First-principles data

ruthenium silicide RuSi2 in Fm-3m, using the NiSi2 cell parameters by GGA-PBE => average nearest-neighbor distance ⟨d_NN⟩ 2.358 Å, ⟨d⟩ from the Ru site to its 8 NNs 2.358 Å
intermetallic Au3Ag in Pm-3m, using the Au3Zn cell parameters by GGA-PBEsol => average nearest-neighbor distance ⟨d_NN⟩ 2.844 Å, ⟨d⟩ from the Ag site to its 12 NNs 2.844 Å
strontium zirconium titanium oxide Sr3Zr2TiO9 in Cmmm, +1.5% [010]/[100] shear strain by GGA-PBEsol => average nearest-neighbor distance ⟨d_NN⟩ 2.119 Å, shortest center-to-vertex distance in the Ti coordination polyhedron 1.920 Å, distance from titanium to the furthest atom in its first coordination sphere 2.023 Å
InGa2As3 in P3m1, on the lattice of InGa2P3 by GGA-PBEsol => average nearest-neighbor distance ⟨d_NN⟩ 2.386 Å, ⟨d⟩ from the As site to its 4 NNs 2.421 Å